1. reaction Ru(cymene)(chd)* → Ru(cyclo[C(CH(CH3)2)CHCHC(CH2)CHCH])(chd)* + H* on Ru(0001) precovered with 7.5 O per nm², 1.59 nm² cell, chd: 1,3-cyclohexadiene, cymene: p-cymene: rev-vdW-DF2 (remark: this method missed its lab check on clean surfaces' barriers; any barrier to entering the layer is left out) Ea,app (from the gas-phase reactant) -0.64 eV
2. rock salt MgO, Vac_Mg, net spin moment: 2 μB for charge 0, 1 μB for charge -1: HISS (remark: such values missed their lab check) structural relaxation energy of the q = 0 state from the atomic positions of the q = -1 state 1.39 eV, mean number of phonons emitted (Huang–Rhys factor) on relaxing in charge state 0 from the charge -1 geometry 22, effective phonon energy ħΩ in charge state 0, along the 0/-1 configuration coordinate 56 meV, structural relaxation energy of the q = -1 state from the atomic positions of the q = 0 state 1.66 eV, mean number of phonons emitted (Huang–Rhys factor) on relaxing in charge state -1 from the charge 0 geometry 24, effective phonon energy ħΩ in charge state -1, along the 0/-1 configuration coordinate 64 meV
3. O vacancy near the interface of SiO2 on polar 4H-SiC surfaces, 3.5 Å into the amorphous SiO2 from interface 1, the Si face, (0001), of 4H-SiC against SiO2, total charge 0, reaction: Si-Si + NH3 → Si-NH2 + H-Si: r²SCAN+rVV10 (remark: one path at one site in one model; the bonds that change differ from those named; more than one step, with one saddle converged; not checked against measurements) forward reaction barrier 3.75 eV, reverse energy barrier 4.16 eV
4. amorphous In-Zn-O with In:Zn = 1:2, Zn atom (bonded to 4 O at 1.92 to 1.97 Å), pristine structure from quench run 5: r²SCAN (remark: such values missed their lab check; a learned potential made the glass) ⁶⁷Zn quadrupole coupling constant (C_Q) -13.6 MHz, quadrupolar asymmetry 0.82
5. planar-constrained hexagonal h-ZnO with 25% of the cations replaced by Be, lattice-matched in plane to wurtzite (0001), biaxially strained by -3%, one SQS supercell (Zn36Be12O48): r²SCAN+rVV10 average effective coordination number of Zn 3.5, mean bond distance of Zn to its bonded neighbours 1.922 Å, average effective coordination number of Be 3.1, mean bond distance of Be to its bonded neighbours 1.557 Å, average effective coordination number of O 2.7, mean bond distance of O to its bonded neighbours 1.746 Å
6. bare anatase TiO2(001), etch step *TiF2 + HF(g) → *TiF2-F + H (on 1 F) (HF splitting its H-F bond; once the site has reacted with 2 HF), A = 1.28 nm² per surface cell: ωB97M-V//r²SCAN+rVV10 (remark: not checked against measurements; a barrierless path may exist; a higher saddle may lie on the way; a lower path may exist; the saddle may be that of another motion; the surface is metastable, as it has a lower form) E(TS) − E(adsorbed state) 1.44 eV, relative energy of the transition state, with the separated reactants as zero 0.69 eV
7. amorphous In-Ga-Zn oxide (In:Ga:Zn = 2:3:1), Ga atom (bonded to 4 O; to 5 O without the defect; 2.49 Å from the defect) at an O vacancy holding two H (charge 0; as two H on metals; the missing O was bonded to 2 In and 2 Ga; nearest metals Ga at 2.2 Å, In at 2.3 Å, In at 2.4 Å, Ga at 2.5 Å and In at 3.4 Å): r²SCAN (remark: such values missed their lab check; a learned potential made the glass; the sign means little, as η is near 1) quadrupole interaction constant C_Q of the ⁷¹Ga nucleus 14.4 MHz, quadrupolar asymmetry 0.99
8. Ni(CH2CHCH2)2* → Ni(CH2CHCH2)(CH2CHCH)* + H* over Ni-terminated δ-Ni2Si(100) (axes b < a < c) in the presence of 4.8 I per nm², lateral cell area: 1.05 nm²: rev-vdW-DF2 (remark: this method missed its lab check on clean surfaces' barriers) Ea,app (from the gas-phase reactant) -0.21 eV
9. heavily doped InGaZnO4 (R3m) in which 3.1×10²¹ antimony atoms per cm³ replace 25% of the zinc atoms, crystal with Ga and Zn in separate layers, neutral periodic doping, lattice not relaxed after doping (undoped r2SCAN), site symmetry 1, without SOC: LAK on r²SCAN geometries (remark: not checked against measurements) calculated forbidden energy gap of the dopant-free host 1.981 eV
10. gas-phase oxidative addition RhCp(CO) + PH3 → RhH(PH2)Cp(CO): PW6B95-D3(BJ)//ωB97X-D3(BJ) (remark: the same calculation in ωB97M-V missed its lab check on transition metals' reaction enthalpies) molar reaction enthalpy ΔrH at T = 298 K -161.3 kJ/mol
11. clean (001)-oriented monoclinic HfO2 surface, Cl atom (in Cl4Ta; bonded to Ta, and to Hf of the surface; one of 2 alike) of reacted TaCl5 (split into Cl4Ta (on Hf and O) and Cl (on Hf)), θ = 0.95 nm⁻²: HSE06 ΔSCF on r²SCAN+rVV10 geometries (remark: its lab check passed, but had no case like this; the surface is metastable, as it has a lower form; other products may be lower) Cl 2p3/2 binding energy (referenced to the vacuum level of the adsorbate-free surface, calibrated to one measured line) 204.69 eV
12. extra O atom at an interstitial site near the amorphous Al2O3/amorphous In3GaZn2O8 interface, a-Al2O3, 1.4 Å from interface 2, neighbours 1 Al + 2 O at q = +2, 3 Al + 1 In at q = -2: TASK (remark: one site in one model; one charge is only metastable; the glass itself may hold the carrier; the same calculation in HSE06 missed its lab check) (+1/0) charge transition level above the a-In3GaZn2O8 VBM -0.93 eV